First-principles data

crystal; symmetry; case; functional; remark; E_surf [J/m²]
orthorhombic tungsten diphosphide(100) slab; -; slab thickness = 9.5 Å; HISS; doubtful: it includes the strain energy of another functional's geometry; 2.91
orthorhombic CePt(110) slab; Cmcm; slab thickness = 3.6 Å; DFT (r2SCAN); doubtful: it includes the strain energy of another functional's geometry; 1.08